Simulation summary

compound & system & method & ¹⁷O A-tensor eigenvalue of smallest magnitude [MHz] & ¹⁷O principal hyperfine coupling constant (middle by magnitude) [MHz] & largest-magnitude principal value of the ¹⁷O hyperfine tensor [MHz] & core contribution to the ¹⁷O Fermi contact term [MHz] \\
\hline
monoclinic HfO$_{2}$ & Ti$_\text{Hf}$-Lu$_\text{Hf}$ pair, charge +1, spin 1, about C1 symmetry, nucleus: O with 2 Hf at 2.00 to 2.13 Å and 1 Lu at 2.14 Å, 5.24 Å from the atom with the most spin & hybrid DFT (HSE06) & -0.54 & -1.01 & -12.8 & 3.42 \\